Task: estimate the r2SCAN+rVV10 result for the (021) surface of Ta3NbB (Cmcm).
Answer: surface formation energy 3.30 J/m2